crystal & symmetry & system & theory & remark & result & experimental value \\
\hline
orthorhombic TiS$_5$ & Cmcm & - & MACE-MPA-0+D3(BJ) (machine-learned potential) & - & formation energy -0.68 eV/atom & - \\
rhombohedral ordered Cd$_{0.25}$Zn$_{0.75}$O & R-3m & point defect Al$_{\mathrm{Zn}}$ (site 2 of 2), 16.7% Al-doped & MS0 & doubtful & net spin moment of the cell 0.120 μB; largest spin moment on one atom 0.037 μB & - \\
tetragonal MgHf$_4$N$_5$ & I4/m & neutral point defect Vac$_{\mathrm{Hf}}$, 30-atom supercell & DFT-HSE06 & - & density of states within about 0.4 eV of the Fermi level 0.138 states/eV per atom & - \\
monoclinic NbW$_3$Mo$_6$ & P2$_1$/m & - & DFT-r2SCAN & - & shortest distance between two atoms 2.700 Å & - \\
MgZn2Te3 & Cmc21 & neutral Zn vacancy (site 1 of 2), 24-atom cell & DFT-r2SCAN & - & mean outward shift of the defect site's first shell of neighbours -0.060 Å; largest shift of a host atom 0.181 Å & - \\
tetragonal Ti$_3$Au$_4$ & I4/mmm & - & DFT-PBEsol & without LO-TO splitting & highest zone-center phonon 287 cm-1 & - \\
tetragonal Pd$_8$Zn$_2$P & P4/mmm & neutral point defect Vac$_{\mathrm{Zn}}$, 44-atom supercell & DFT-HSE06 & - & density of states within about 0.4 eV of the Fermi level 0.446 states/eV per atom & - \\
Ca5Au4Ge & P4/mmm & (110) surface, 10.0 Å film & r2SCAN+SOC & doubtful: it includes the strain energy of another functional's geometry & surface energy 0.72 J/m2 & - \\
rhombohedral Ca$_3$Cu$_7$Zn$_2$ & R-3m & - & DFT-PBEsol & - & bulk modulus 83 GPa & - \\
tetragonal Al$_2$PBi & I-42d & - & DFT-HSE06 & - & calculated band gap 1.47 eV & - \\
BaHfAs2 & R-3m & neutral As vacancy, 28-atom cell & DFT-r2SCAN & - & mean outward shift of the defect site's first shell of neighbours 0.289 Å; largest shift of a host atom 0.295 Å & - \\
monoclinic Na$_4$Cd$_4$P$_2$BiSb & Pm & - & DFT-r2SCAN & - & energy of mixing from Na2Cd2PSb and Na2Cd2PBi in the R3m structure 0.647 meV/atom & - \\
trigonal Cr$_3$NbTi$_2$N$_6$ & P3m1 & - & DFT-PBEsol & - & density of states within about 0.4 eV of the Fermi level 0.525 states/eV per atom; spin polarisation near the Fermi level 24.65 %; largest spin moment on one atom 2.073 μB & - \\
tetragonal Nb$_2$Rh$_9$Zn & P4/mmm & - & DFT (LDA) & doubtful: it includes the strain energy of another functional's geometry & formation energy -0.43 eV/atom & - \\
W3Mo2Ge2Si8 & C2/m & Zn substituting for Ge, 1 in 6 & r2SCAN+SOC & doubtful: it includes the strain energy of another functional's geometry & substitution energy 0.28 eV & - \\
(001)-oriented monoclinic MgSnGe$_2$O$_6$ surface & C2/c & film thickness 8.0 Å & DFT-HSE06 & - & ionization potential 6.91 eV & - \\
tetragonal NiCo$_2$O$_4$ (nickel cobaltite) & I4$_1$/amd & point defect Au$_{\mathrm{Ni}}$, 1/4 substitution & DFT (LDA) & - & density of states within about 0.4 eV of the Fermi level 0.728 states/eV per atom; spin polarisation near the Fermi level -38.41 %; net spin moment of the cell 7.166 μB; largest spin moment on one atom 1.190 μB & - \\
monoclinic Bi$_2$Sb$_3$GaTe$_9$ & Cm & nanosheet, number of layers: 2 & r2SCAN+D4 & - & cleavage energy 0.26 J/m2 & - \\
(101)-oriented tetragonal TiNb$_2$Ga$_4$ surface & I4/mmm & film thickness 4.2 Å & DFT-r2SCAN & - & mean distance to the nearest neighbour 2.599 Å; distance between the film's outermost nuclei 2.372 Å; shortest distance between two atoms 2.521 Å & - \\
monoclinic CuAsO$_4$ & C2/c & neutral point defect Cu$_{\mathrm{As}}$, 36-atom supercell & DFT-PBEsol & - & net spin moment of the cell 4 μB; largest spin moment on one atom 0.928 μB & - \\
tetragonal Ru$_2$AlSi & P4/mmm & point defect Pt$_{\mathrm{Ru}}$, 1/16 substitution & r2SCAN+rVV10 & doubtful & density of states within about 0.4 eV of the Fermi level 0.271 states/eV per atom & - \\
tetragonal Y$_{10}$CdAg & I4/mmm & - & DFT-HSE06 & - & bulk modulus 39 GPa & - \\
(110)-oriented orthorhombic Au$_8$Ag$_3$In$_2$ surface & Cmmm & film thickness 7.0 Å & DFT-PBEsol & - & mean distance to the nearest neighbour 2.733 Å; distance between the film's outermost nuclei 5.384 Å; shortest distance between two atoms 2.692 Å & - \\
tetragonal ordered Ba$_{0.5}$Ca$_{0.5}$IrN & P-4m2 & - & HSE03 & - & density of states within about 0.4 eV of the Fermi level 0.231 states/eV per atom & - \\
(110)-oriented tetragonal KTaN$_2$ surface & I-42d & film thickness 4.1 Å & r2SCAN+rVV10 & - & surface energy 1.90 J/m2 & - \\
Pd2NiSn4 & R-3m & (10-11) surface, 10.8 Å film & TM & - & density of states within about 0.2 eV of the Fermi level 0.488 states/eV per atom & - \\
hexagonal Y$_4$ZnC$_2$Bi & P-6m2 & - & SCAN+rVV10 & - & density of states within about 0.4 eV of the Fermi level 0.563 states/eV per atom & - \\
cubic NpSb (neptunium antimonide) & Fm-3m & - & DFT-r2SCAN & doubtful: the run may have ended in a false, metastable or unconverged electronic or spin state & density of states within about 0.4 eV of the Fermi level 1.544 states/eV per atom; spin polarisation near the Fermi level 89.39 %; largest spin moment on one atom 3.786 μB & ordered moment 2.5 μB (NaCl type, for Np) \\
coldwellite (Pd$_3$Ag$_2$S) & - & neutral point defect Ag$_{\mathrm{Pd}}$, 24-atom supercell & DFT-r2SCAN & - & largest shift of a host atom 0.102 Å & - \\
cubic BaSrHgSn & F-43m & neutral point defect Ba$_{\mathrm{Hg}}$, 32-atom supercell & DFT-r2SCAN & doubtful: the moment doesn't fit the electron count, so bands are partly filled on this k-mesh & net spin moment of the cell 0.554 μB; largest spin moment on one atom 0.063 μB & - \\
hexagonal LaPt$_4$Zn$_6$ & P-6m2 & - & DFT (LDA) & - & density of states within about 0.4 eV of the Fermi level 0.362 states/eV per atom & - \\
(110)-oriented tetragonal Zr$_3$Fe surface & P4/mmm & film thickness 6.8 Å & DFT-HSE06 & doubtful & magnetic moment 0.20 μB/atom & - \\